PBEsol+DMFT predicts that CoPtCu (I4mm) has a largest long-lived d-shell local moment in the paramagnetic state of 1.522 μB, a largest instantaneous d-shell moment m_inst of 1.835 μB and an effective mass enhancement of 5.418. PBEsol+DMFT predicts that the point defect Ge_Al in Fe5Al2Si (Fmmm) (1 in every 8 substituted) has a largest long-lived d-shell local moment in the paramagnetic state of 2.111 μB and a largest instantaneous d-shell moment m_inst of 2.458 μB. PBEsol+DMFT gives the point defect Ni_Zn (6-fold site) in Au6Zn8Sn (R-3) (1 in every 16 substituted) a largest long-lived d-shell local moment in the paramagnetic state of 0.444 μB and a largest instantaneous d-shell moment m_inst of 0.992 μB. PBEsol+DMFT predicts that the point defect Hg_Al in MnCo3Al2 (P4/mmm) (1 in every 8 substituted) has a largest long-lived d-shell local moment in the paramagnetic state of 3.484 μB and a largest instantaneous d-shell moment m_inst of 3.656 μB. PBEsol+DMFT predicts that the point defect Pt_Ge in L12 Fe3Ge (1 in every 8 substituted) has a largest long-lived d-shell local moment in the paramagnetic state of 1.575 μB and a largest instantaneous d-shell moment m_inst of 2.213 μB. PBEsol+DMFT predicts that the Ba2MnB2O6(0 1 0) surface (C2/m) (8.0 Å slab) (remark: not the ground state) has a largest long-lived d-shell local moment in the paramagnetic state of 4.860 μB and a largest instantaneous d-shell moment m_inst of 4.874 μB. PBEsol+DMFT gives CrPtPd6 (P4/mmm) a largest long-lived d-shell local moment in the paramagnetic state of 4.222 μB and a largest instantaneous d-shell moment m_inst of 4.329 μB. PBEsol+DMFT predicts that the Fe2Co3Ni4(1 0 0) surface (C2/m) (10.0 Å slab) has a largest long-lived d-shell local moment in the paramagnetic state of 2.358 μB and a largest instantaneous d-shell moment m_inst of 2.652 μB. PBEsol+DMFT predicts that In substituting for Y in Y2MnS4 (I41/amd) (1 in 8) has a largest long-lived d-shell local moment in the paramagnetic state of 4.785 μB and a largest instantaneous d-shell moment m_inst of 4.808 μB. PBEsol+DMFT predicts that Ti5CrN6 (C2/m) (remark: not the ground state) has a largest long-lived d-shell local moment in the paramagnetic state of 1.106 μB, a largest instantaneous d-shell moment m_inst of 2.033 μB and an effective mass enhancement of 1.616. PBEsol+DMFT gives the point defect Te_Mg in LiNbO3-type MgTiO3 (R3c) (1 in every 8 substituted) a largest long-lived d-shell local moment in the paramagnetic state of 0.597 μB and a largest instantaneous d-shell moment m_inst of 1.291 μB. PBEsol+DMFT gives the Ta3TiC4(1 0 0) surface (I4/mmm) (4.4 Å slab) a largest long-lived d-shell local moment in the paramagnetic state of 0.139 μB, a largest instantaneous d-shell moment m_inst of 1.520 μB and an effective mass enhancement of 1.044. PBEsol+DMFT gives Co3Ag (P-6m2) a largest long-lived d-shell local moment in the paramagnetic state of 1.064 μB and a largest instantaneous d-shell moment m_inst of 1.697 μB. PBEsol+DMFT predicts that a (11-20) slab of LaFe2Si (≈8-Å-thick layer with the outermost Fe substituted by Os, indices in the ordered crystal's lattice basis) has a largest long-lived d-shell local moment in the paramagnetic state of 1.327 μB, a largest instantaneous d-shell moment m_inst of 2.090 μB and an effective mass enhancement of 2.772. PBEsol+DMFT gives the point defect Se_Pt⁰ (site 3 of 3) in VPt3SSe7 (Pm) (calculated in a cell of 24 atoms) a largest long-lived d-shell local moment in the paramagnetic state of 1.679 μB and a largest instantaneous d-shell moment m_inst of 2.308 μB. PBEsol+DMFT gives W substituting for Mo in Ba2CoMoO6 (Fm-3m) (1 in 4) a largest long-lived d-shell local moment in the paramagnetic state of 2.851 μB and a largest instantaneous d-shell moment m_inst of 2.888 μB.